Computed values

With r2SCAN+rVV10, we obtain for a surface Al atom (bonded to 4 O; 1.9 Å below the adsorbate-free surface's top heavy atom) beside the adsorbed product of the step SiCl3* → SiCl2* + Cl* (earlier: Si2Cl6 dissociates at its bond to SiCl3; SiCl3 = trichlorosilyl) on bare α-Al2O3(0001) (coverage 0.73 per nm²) (remark: the product may have lower forms) an Al-O bond length (min) of 1.72 Å and a largest bond length d(Al–O) of 2.07 Å.